Calculated properties

Formula  Symmetry  Case  Functional  Remark  Result
CaMg2CdO4  Cmmm  +3% biaxial strain in the (001) plane, other dimensions held  r²SCAN  -  ⟨d$_{NN}$⟩ 2.300 angstrom; shortest Mg nearest-neighbour distance 2.302 angstrom; largest Mg–ligand distance in the first coordination shell 2.337 angstrom
HfW$_{2}$VC$_{4}$ (hafnium tungsten vanadium carbide)  P4/mmm  at the lattice parameters of HfTa$_{2}$VC$_{4}$  r²SCAN  -  ⟨d$_{NN}$⟩ 2.221 angstrom; mean bond length between the W site and its 6 nearest neighbours 2.222 angstrom
Ca2RuIrGaSi  Pmm2  +6.75% shear strain between [010] and [100]  r²SCAN  -  ⟨d$_{NN}$⟩ 2.619 angstrom; shortest Ca nearest-neighbour distance 2.989 angstrom; largest Ca–ligand distance in the first coordination shell 3.534 angstrom
Cs$_{2}$YbCl$_{4}$ (cesium ytterbium chloride)  I4/mmm  +1.5% biaxial (001) strain at constant perpendicular cell length  GGA-PBEsol  -  ⟨d$_{NN}$⟩ 2.882 angstrom
AlZr2Ti  P4/mmm  on the lattice of MgZr2Ti  r²SCAN  -  ⟨d$_{NN}$⟩ 3.038 angstrom; mean bond length between the Al site and its 12 nearest neighbours 3.141 angstrom
CsScS$_{2}$O$_{8}$  P$\bar{3}$m1  at the lattice parameters of RbScS$_{2}$O$_{8}$  r²SCAN  -  ⟨d$_{NN}$⟩ 1.655 angstrom; mean bond length between the Cs site and its 12 nearest neighbours 3.179 angstrom
intermetallic Pd$_{3}$Zn  Pmmm  -  r²SCAN  -  ⟨d$_{NN}$⟩ 2.696 angstrom; unit cell dimension a 2.798 angstrom; lattice constant b 3.694 angstrom; unit cell dimension c 5.622 angstrom; mean bond length between the Pd site and its 12 nearest neighbours 2.748 angstrom
SiS$_{2}$  P4$_{2}$/nmc  at the lattice parameters of GeS$_{2}$  r2SCAN+D3(BJ)  -  ⟨d$_{NN}$⟩ 2.173 angstrom; mean bond length between the Si site and its 4 nearest neighbours 2.173 angstrom
intermetallic CaMgZn$_{2}$In  I$\bar{4}$m2  at the lattice parameters of CaMgZn$_{2}$Al  r²SCAN  -  ⟨d$_{NN}$⟩ 2.668 angstrom; mean bond length between the In site and its 4 nearest neighbours 2.691 angstrom
ScNbO4  I41/a  on the lattice of LuNbO4  HSE  -  ⟨d$_{NN}$⟩ 1.940 angstrom; mean bond length between the Sc site and its 8 nearest neighbours 2.307 angstrom
AlNH$_{2}$  Cm  at the lattice parameters of GaNH$_{2}$  rev-vdW-DF2  -  ⟨d$_{NN}$⟩ 1.329 angstrom; mean radius of the first coordination shell around the aluminum site 1.620 angstrom
Mg$_{3}$MoP$_{4}$ (magnesium molybdenum phosphide)  Pmn2$_{1}$  +1% [100] uniaxial strain, lateral dimensions fixed  HSE  -  ⟨d$_{NN}$⟩ 2.377 angstrom; shortest Mg nearest-neighbour distance 2.544 angstrom; largest Mg–ligand distance in the first coordination shell 2.602 angstrom
Ta4NiAl  I422  on the lattice of Zr4NiAl  r²SCAN  -  ⟨d$_{NN}$⟩ 2.754 angstrom; mean bond length between the Ta site and its 15 nearest neighbours 3.232 angstrom
intermetallic TaNb$_{3}$Mo$_{4}$  Pmmm  +1.6% [010] uniaxial strain, lateral dimensions fixed  r²SCAN  -  ⟨d$_{NN}$⟩ 2.785 angstrom; shortest Mo nearest-neighbour distance 2.781 angstrom; largest Mo–ligand distance in the first coordination shell 2.817 angstrom
Pb3CdTe4  Pmmm  +2% biaxial strain in the (001) plane, other dimensions held  r²SCAN  -  ⟨d$_{NN}$⟩ 3.195 angstrom; shortest Cd nearest-neighbour distance 3.121 angstrom; largest Cd–ligand distance in the first coordination shell 3.303 angstrom
In4N2PAs  Pm  +4.5% shear strain between [010] and [001]  r²SCAN  -  ⟨d$_{NN}$⟩ 2.276 angstrom; shortest In nearest-neighbour distance 2.166 angstrom; largest In–ligand distance in the first coordination shell 2.574 angstrom
AlAsO$_{4}$  P3$_{1}$21  +1.5% biaxial (0001) strain at constant perpendicular cell length  HSE  -  ⟨d$_{NN}$⟩ 1.682 angstrom; shortest Al nearest-neighbour distance 1.748 angstrom; largest Al–ligand distance in the first coordination shell 1.751 angstrom
TaC (tantalum carbide)  P$\bar{6}$2m  at the lattice parameters of TaN  r²SCAN  -  ⟨d$_{NN}$⟩ 2.123 angstrom; mean bond length between the C site and its 5 nearest neighbours 2.140 angstrom
TlSbF$_{4}$  C2  at the lattice parameters of TlAsF$_{4}$  r²SCAN  -  ⟨d$_{NN}$⟩ 2.117 angstrom; mean bond length between the Sb site and its 4 nearest neighbours 2.012 angstrom
B2 MnPd  Pm-3m  +5.4% shear strain between [110] and [001]  r²SCAN  not the ground state  ⟨d$_{NN}$⟩ 2.625 angstrom; shortest Mn nearest-neighbour distance 2.625 angstrom; largest Mn–ligand distance in the first coordination shell 2.763 angstrom
intermetallic SrPt$_{2}$Zn$_{3}$  P6/mmm  +3.38% shear deformation between [11$\bar{2}$0] and [1$\bar{1}$00]  r²SCAN  -  ⟨d$_{NN}$⟩ 2.692 angstrom; shortest Zn nearest-neighbour distance 2.590 angstrom; largest Zn–ligand distance in the first coordination shell 2.827 angstrom
PNO  I2$_{1}$2$_{1}$2$_{1}$  +2% biaxial (010) strain at constant perpendicular cell length  r²SCAN  -  ⟨d$_{NN}$⟩ 1.572 angstrom; shortest O nearest-neighbour distance 1.599 angstrom; largest O–ligand distance in the first coordination shell 1.599 angstrom
NaLaAuSb (sodium lanthanum gold antimonide)  F$\bar{4}$3m  at the lattice parameters of NaLaAuBi  r²SCAN  -  ⟨d$_{NN}$⟩ 3.302 angstrom; mean bond length between the Sb site and its 8 nearest neighbours 3.302 angstrom
La$_{4}$Sc$_{2}$O$_{9}$ (lanthanum scandium oxide)  P3m1  at the lattice parameters of La$_{4}$Y$_{2}$O$_{9}$  GGA-PBEsol  -  ⟨d$_{NN}$⟩ 2.271 angstrom; mean bond length between the Sc site and its 4 nearest neighbours 2.161 angstrom
Mg$_{2}$HgSeTe$_{2}$  Cm  at the lattice parameters of Cd$_{2}$HgSeTe$_{2}$  HSE  -  ⟨d$_{NN}$⟩ 2.718 angstrom; mean bond length between the Mg site and its 4 nearest neighbours 2.764 angstrom
AuCa2N  #160  lattice fixed to that of Sr2AuN  HSE  -  ⟨d$_{NN}$⟩ 2.745 angstrom; mean bond length between the Ca site and its 3 nearest neighbours 2.558 angstrom
Sn2SeTe  R-3m  on the lattice of Pb2SeTe  GGA-PBEsol  -  ⟨d$_{NN}$⟩ 3.117 angstrom; mean bond length between the Sn site and its 6 nearest neighbours 3.136 angstrom
ScAlN$_{2}$ (scandium aluminum nitride)  P4/mmm  +3.6% biaxial (001) strain at constant perpendicular cell length  r²SCAN  -  ⟨d$_{NN}$⟩ 2.162 angstrom; shortest Al nearest-neighbour distance 2.162 angstrom; largest Al–ligand distance in the first coordination shell 2.234 angstrom
CuAuZnGeSe$_{4}$  I$\bar{4}$  at the lattice parameters of CuAuZnGeS$_{4}$  r²SCAN  -  ⟨d$_{NN}$⟩ 2.317 angstrom; mean bond length between the Se site and its 4 nearest neighbours 2.345 angstrom
La$_{6}$LuScO$_{2}$ (lanthanum lutetium scandium oxide)  Fm$\bar{3}$m  +1% biaxial (001) strain at constant perpendicular cell length  r²SCAN  -  ⟨d$_{NN}$⟩ 2.800 angstrom; shortest Lu nearest-neighbour distance 3.657 angstrom; largest Lu–ligand distance in the first coordination shell 3.675 angstrom
In$_{3}$AlAs$_{4}$ (indium aluminum arsenide)  P$\bar{4}$3m  at the lattice parameters of In$_{3}$AlSb$_{4}$  r²SCAN  -  ⟨d$_{NN}$⟩ 2.740 angstrom; mean bond length between the As site and its 4 nearest neighbours 2.797 angstrom
Zr$_{3}$In$_{2}$Si (zirconium indium silicide)  P4/mmm  at the lattice parameters of Zr$_{3}$In$_{2}$Al  r²SCAN  -  ⟨d$_{NN}$⟩ 2.994 angstrom; mean bond length between the Si site and its 12 nearest neighbours 2.954 angstrom